[DFT (PBEsol)] monoclinic In2GaAlSb4 [Pm]: frequency of the lowest Γ-point optical mode (negative values denote imaginary frequencies) = 35.47 cm^-1
[DFT (LDA)] orthorhombic titanium monosilicide [Cmmm], +3% biaxial strain parallel to (001), zero out-of-plane strain: frequency of the lowest Γ-point optical mode (negative values denote imaginary frequencies) = 125.3 cm^-1
[DFT (PBEsol)] ScLuF6 [P2/m], on the lattice of YLuF6: frequency of the lowest Γ-point optical mode (negative values denote imaginary frequencies) = -134.1 cm^-1, average high-frequency dielectric constant = 2.620, directionally averaged long-wavelength refractive index = 1.619
[optB88-vdW] rhombohedral ReSSe [R3m]: frequency of the lowest Γ-point optical mode (negative values denote imaginary frequencies) = 159.7 cm^-1
[DFT (PBE)] tetragonal silicon disulfide, +1.6% biaxial strain parallel to (001), zero out-of-plane strain: frequency of the lowest Γ-point optical mode (negative values denote imaginary frequencies) = 107.7 cm^-1, average high-frequency dielectric constant = 4.947, directionally averaged long-wavelength refractive index = 2.224, n_e − n_o = 0.034
[PET-OMat-S (machine-learned potential)] MgCuO2 [Pmn21]: frequency of the lowest Γ-point optical mode (negative values denote imaginary frequencies) = 87.23 cm^-1
[MACE-MPA-0 (machine-learned potential)] orthorhombic MgAs2O5 [Cmcm]: frequency of the lowest Γ-point optical mode (negative values denote imaginary frequencies) = -163.9 cm^-1
[Tersoff (force field)] zinc-blende SiGe, uniaxially strained by +2% along [111], zero transverse strain: frequency of the lowest Γ-point optical mode (negative values denote imaginary frequencies) = 427.3 cm^-1
[PET-OMAD-S (machine-learned potential)] tetragonal Cs2AuInBr6 [P4/mmm]: frequency of the lowest Γ-point optical mode (negative values denote imaginary frequencies) = 21.30 cm^-1
[DFT (PBEsol)] orthorhombic indium(I) chloride [Cmcm]: frequency of the lowest Γ-point optical mode (negative values denote imaginary frequencies) = 24.47 cm^-1
[MACE-MPA-0 (machine-learned potential)] cubic ScSn3Ge4 [Pm-3m]: frequency of the lowest Γ-point optical mode (negative values denote imaginary frequencies) = -58.91 cm^-1
[DFT (PBE)] rhombohedral Sc3In2N5 [R-3m], under biaxial strain of -1.5% in the (0001) plane: frequency of the lowest Γ-point optical mode (negative values denote imaginary frequencies) = 81.84 cm^-1
[PET-OMat-S (machine-learned potential)] rhombohedral GaAlPSb [R3m], +3% biaxial strain parallel to (10-10), zero out-of-plane strain: frequency of the lowest Γ-point optical mode (negative values denote imaginary frequencies) = 74.31 cm^-1
[Stillinger-Weber (force field)] tungsten disulfide, ultrathin sheet, in-plane uniaxial ε = +0.5%, ⊥ shortest lattice translation: frequency of the lowest Γ-point optical mode (negative values denote imaginary frequencies) = 276.6 cm^-1
[RPBE] rhombohedral AlBNAs [R3m], under biaxial strain of -2.25% in the (0001) plane: frequency of the lowest Γ-point optical mode (negative values denote imaginary frequencies) = 157.0 cm^-1
[MACE-MPA-0 (machine-learned potential)] monoclinic Hf3Zr3N4O6 [Cm]: frequency of the lowest Γ-point optical mode (negative values denote imaginary frequencies) = 90.74 cm^-1
[DFT (r2SCAN)] monoclinic Si2GeSn [Pm], under biaxial strain of +3% in the (010) plane: frequency of the lowest Γ-point optical mode (negative values denote imaginary frequencies) = 53.37 cm^-1
[GFN1-xTB (tight binding)] trigonal SnGe4Si [P3m1], under biaxial strain of -0.75% in the (11-20) plane: frequency of the lowest Γ-point optical mode (negative values denote imaginary frequencies) = 33.82 cm^-1
[DFT (PBE)] orthorhombic PbSnSTe [Pmm2]: frequency of the lowest Γ-point optical mode (negative values denote imaginary frequencies) = -54.36 cm^-1
[SevenNet-0+D3(BJ) (machine-learned potential)] rhombohedral BaAl2ZrO6 [R32]: frequency of the lowest Γ-point optical mode (negative values denote imaginary frequencies) = -230.7 cm^-1
[DFT (PBE)] trigonal Ga2PAs [P3m1], under biaxial strain of -3% in the (10-10) plane: frequency of the lowest Γ-point optical mode (negative values denote imaginary frequencies) = 55.61 cm^-1
[MACE-MPA-0 (machine-learned potential)] CsLaBi [I4/mmm]: frequency of the lowest Γ-point optical mode (negative values denote imaginary frequencies) = 38.18 cm^-1
[SevenNet-l3i5 (machine-learned potential)] α-copper indium diselenide: frequency of the lowest Γ-point optical mode (negative values denote imaginary frequencies) = 54.07 cm^-1
[DFT (PBEsol)] HfVMo2 [P2/m]: frequency of the lowest Γ-point optical mode (negative values denote imaginary frequencies) = 125.0 cm^-1